Computed values

Within r2SCAN molecular dynamics, the recoil ejection of Hf from the surface of a-HfO2 with each replaced O exchanged for 2 Br, 2.5 per nm², starting from the bare surface (kick along the outward normal to Hf, 3 Hf-O and 4 Hf-Br bonds to the surface, 1.62 Å below the highest atom, 1.19 nm² cell at 0 K) (remark: not checked against measurements; may be off, as the trajectory didn't conserve energy well; it passes close to another atom; a learned potential made the glass; from the kinematics of one elastic head-on hit from behind, so not a sputtering threshold) is found to have a minimum He projectile energy E_min for the threshold recoil of 139 eV, a minimum Ne projectile energy E_min for the threshold recoil of 32.7 eV, a minimum Ar projectile energy E_min for the threshold recoil of 19.9 eV, a minimum Kr projectile energy E_min for the threshold recoil of 13.7 eV, a minimum Xe projectile energy E_min for the threshold recoil of 12.2 eV and an electron beam energy at the knock-on threshold of 608 keV. The recoil ejection of H from the surface of Si(110):H (1 H on each outermost Si) (H recoil at polar 25° from the outward normal, random open azimuth, H outermost with 1 H-Si bond to the surface, 1.25 nm² slab cell, 0 K) was studied in r2SCAN molecular dynamics (remark: this method missed its lab check on differences between elements' cohesive energies; from the kinematics of one elastic head-on hit from behind, so not a sputtering threshold), where its minimum He projectile energy E_min for the threshold recoil equals 5.70 eV, its minimum Ne projectile energy E_min for the threshold recoil equals 20.2 eV, its minimum Ar projectile energy E_min for the threshold recoil equals 38.2 eV, its minimum Kr projectile energy E_min for the threshold recoil equals 78.0 eV, its minimum Xe projectile energy E_min for the threshold recoil equals 121 eV and its electron beam energy at the knock-on threshold equals 1.68 keV. Within r2SCAN molecular dynamics, the recoil ejection of H from the surface of Si0.5Ge0.5(100)-(2×1), with one H on each dimer atom, then modified (added HF: 4.9 per nm²) (kick along the outward normal to the H atom, which has 1 H-Ge bond to the surface and lies 0.91 Å below the highest atom, 1.22 nm² cell at 0 K) (remark: not checked against measurements; from the kinematics of one elastic head-on hit from behind, so not a sputtering threshold) is found to have a minimum He projectile energy E_min for the threshold recoil of 5.86 eV, a minimum Ne projectile energy E_min for the threshold recoil of 20.8 eV, a minimum Ar projectile energy E_min for the threshold recoil of 39.2 eV, a minimum Kr projectile energy E_min for the threshold recoil of 80.2 eV, a minimum Xe projectile energy E_min for the threshold recoil of 125 eV and an electron beam energy at the knock-on threshold of 1.73 keV.